Computed values

When the NaCl-type ScSb (001) surface (8.8 Å film) is calculated with DFT (PBEsol) (remark: doubtful: it includes the strain energy of another functional's geometry), the surface energy σ is 0.72 J/m².
When a neutral Mn-on-Li antisite (site 4 of 4) in Li4Nb3Mn3Te2O16 [Cm] (28-atom cell) is calculated with PBEsol+U (remark: not the ground state), the net μ_spin per cell is 20 Bohr magnetons and the highest spin magnetic moment among all atomic sites is 4.603 Bohr magnetons.
When the ReMoS2Te2 (110) surface [Imm2] (10.1 Å film) is calculated with r2SCAN meta-GGA, the VBM depth below vacuum is 4.75 eV.
When Sn2SiGe3 [P3m1] is calculated with DFT (PBEsol), the unit-cell parameter a is 4.188 Å, the unit-cell edge length c is 10.29 Å, the density is 5.136 g cm⁻³, the mean NN distance is 2.519 Å and the smallest separation between two non-hydrogen atoms is 2.401 Å.